formula & space group & system & theory & remark & result \\
\hline
amorphous In-Zn oxide (In:Zn = 1:5) & - & Zn atom (bonded to 4 O; 2.12 Å from the defect) at an O vacancy (charge +2; the missing O was bonded to 4 Zn; nearest metals Zn at 1.9 Å, Zn at 1.9 Å, Zn at 2.1 Å, Zn at 2.3 Å and Zn at 3.4 Å) & r²SCAN & not checked against measurements; a learned potential made the glass; includes a lasting rearrangement of the glass; without the cell's charged background, about 0.2 eV higher per unit of positive charge; with the core hole its sign may differ & initial-state Zn 1s binding-energy shift (relative to its element's mean in the defect-free film) -0.04 eV; initial-state Zn 1s binding-energy shift (relative to the same atom without the defect) -0.19 eV \\
Mo at the bcc W Σ5 (310)[001] symmetric tilt GB & - & most stable site, one solute atom per 0.79 nm² & r²SCAN & - & shortest Mo-W distance from the solute 2.55 Å; Bader charge of the Mo solute 0.15 e; Voronoi volume of the Mo solute 16.9 Å³ \\
NH$_{2}$NH(ads) on Ir(211) with an initial EtCp coverage of 1.6 per nm² & - & 1.82 nm² cell & rev-vdW-DF2 & this method missed its lab check on clean surfaces; the clean surface's cell may differ in width & change in adsorption energy from the clean surface (positive if weaker) 0.26 eV \\
reaction MoF$_{6}$* → MoF$_{5}$* + F* on Si-terminated tetragonal MoSi$_{2}$(112) precovered with 3.2 N(CH$_{3}$)$_{2}$ per nm² & - & 1.24 nm² cell & optB88-vdW//rev-vdW-DF2 & the same calculation in rev-vdW-DF2 missed its lab check on clean surfaces' barriers; the saddle is mainly another motion than the bond's breaking & activation barrier from the adsorbed reactant 0.52 eV \\
Si(OSiH$_{3}$)(OH)F-OSiH$_{3}$ + OH⁻ + N(CH$_{3}$)$_{4}$⁺ reaction (aqueous, Si-O cleavage, SiO$_{2}$ cluster model) & - & 3 further explicit waters, etchant at 1 mol/L, its parts already together, associative path & r2SCAN-D4/SMD//B3LYP-D4 & this method missed its lab check & Gibbs energy of the reactant complex relative to the separated reactants (25 °C) -36.2 kJ/mol; Gibbs energy of the first transition state relative to the separated reactants (Si-O forms and 2 H transfers, 25 °C) 19.2 kJ/mol; Gibbs energy of the intermediate relative to the separated reactants (adduct, 25 °C) -25.7 kJ/mol; Gibbs energy of the second transition state relative to the separated reactants (Si-O breaks, 25 °C) 0.7 kJ/mol; Gibbs energy of the product complex relative to the separated reactants (25 °C) -34.8 kJ/mol \\
HNMe2 adsorbed on bare GaSb(110) & - & coverage 0.63 per nm², intact & r2SCAN+rVV10 & - & net Bader charge on the adsorbate 0.08 e; vacuum level shift on adsorption -0.56 eV \\
amorphous In-Ga-Zn oxide (In:Ga:Zn = 1:3:2) & - & O atom (of those within 4 Å) whose 1s level changes most at an O vacancy holding one H (charge +1) & r2SCAN ΔSCF & not checked against measurements; a learned potential made the glass; some sites include a lasting rearrangement of the glass & scatter (1σ) of the core-level O 1s binding-energy shift (over 24 sites) 0.50 eV \\
the gas-phase dissociative ionization e⁻ + MgCp(OtBu) → MgCp⁺ + OtBu + 2 e⁻ & - & - & PBE0-D3(BJ)//ωB97X-D3(BJ) & not checked against measurements & thermochemical threshold energy at 0 K 10.52 eV \\
amorphous In-Ga-Zn oxide (In:Ga:Zn = 3:2:1) & - & O atom (neighbours Ga at 1.86 Å (which has 5 O), Zn at 1.88 Å (3 O), In at 2.05 Å (5 O); 3.65 Å from the defect) at an O vacancy holding one H (charge +1; as H on metal; the missing O was bonded to 1 Ga and 3 Zn; nearest metals Ga at 1.8 Å, Zn at 2.1 Å, Zn at 2.4 Å, Zn at 2.5 Å and In at 3.2 Å) & r²SCAN & such values missed their lab check; a learned potential made the glass & quadrupole coupling C_Q of ¹⁷O 5.07 MHz; field-gradient asymmetry η 0.39 \\
gas-phase abstraction SiH(N(CH3)2)3 + Cl → SiH(N(CH2)(CH3))(N(CH3)2)2 + HCl & - & - & ωB97X-D3(BJ) & - & Cl-H distance (new bond in the second product) 1.28 Å; Cl-H Mayer bond order (new bond in the second product) 0.99; Hirshfeld charge on the Cl in the second product -0.13 e \\
HfZrO4 & Pc & Al on Zr's site next to W on Hf's site, an ordered alloy, in its lowest form at each charge & HSE & the supercell may bias an open shell's anisotropy; not checked against measurements & slope of the formation energy with tensile biaxial strain in the (001) plane (charge -1, Fermi level at the valence band top) 95 meV/%; slope of the formation energy with tensile strain under uniaxial stress along [100] (charge -1, Fermi level at the valence band top) 18 meV/% \\
MgO & - & ($\mathrm{V_{Mg}}$ + $\mathrm{Al_{Mg}}$) complex, in its lowest form at each charge & DD-r2SCAN & not checked against measurements & relaxation volume (charge -1, Fermi level at the valence band top) -2.2 Å³; relaxation volume (charge -1, Fermi level at the conduction band bottom) -12.5 Å³; slope of the formation energy with tensile biaxial strain in the (001) plane (charge -1, Fermi level at the valence band top, minimum over orientations) 29 meV/%; slope of the formation energy with tensile biaxial strain in the (001) plane (charge -1, Fermi level at the valence band top, maximum over orientations) 45 meV/%; slope of the formation energy with tensile strain under uniaxial stress along [110] (charge -1, Fermi level at the valence band top, minimum over orientations) 6 meV/%; slope of the formation energy with tensile strain under uniaxial stress along [110] (charge -1, Fermi level at the valence band top, maximum over orientations) 36 meV/% \\
GaN & - & $\mathrm{Ir_{Ga}}$ defect, charge +1, spin 1/2, about Cs symmetry, nucleus: N with 3 Ga at 1.94 to 1.99 Å and 1 Ir at 1.99 Å, 1.99 Å from the atom with the most spin, mean of 2 alike & r2SCAN on HSE06 geometries & in a test radical the isotropic part was over 25% off the all-electron value & isotropic ¹⁴N hyperfine coupling a 19.9 MHz; axial ¹⁴N hyperfine coupling b (A∥ = a + 2b) 6.85 MHz \\
c-In$_{2}$O$_{3}$ & - & ($\mathrm{N_{O}}$ + $\mathrm{Ge_{In}}$) complex, in its lowest form at each charge & DD-r2SCAN & not checked against measurements & lowest principal value of the elastic dipole (positive if it expands the crystal) (charge 0) -11.5 eV; middle principal value of the elastic dipole (positive if it expands the crystal) (charge 0) -11.2 eV; highest principal value of the elastic dipole (positive if it expands the crystal) (charge 0) -8.0 eV \\
reaction Si2Cl6* → 2 SiCl3* on Si/Ti-terminated C54-TiSi2(131) (axes a < b < c) & - & - & harmonic transition-state theory on rev-vdW-DF2 & this method missed its lab check on barriers; the path may rise further; only an estimate, as no saddle converged & log10 of the forward rate constant in s⁻¹ (200 °C) 8.8; log10 of the forward rate constant in s⁻¹ (300 °C) 9.5; log10 of the forward rate constant in s⁻¹ (400 °C) 10.0; log10 of the backward rate constant in s⁻¹ (300 °C, per site at unit coverages) -17.4; log10 of the reaction probability per collision from the gas (300 °C) 0.0 \\
an antiparallel bilayer of CdI2-type CaCl2 midway between AbC AcB and AbC BaC stacking & - & sites lettered from the bottom, anions in capitals & HSE06-D3(BJ) on r2SCAN+rVV10 geometries & not checked against measurements; sensitive to the layer spacing, which this method didn't relax & energy relative to AbC AcB stacking 22.33 meV per unit cell \\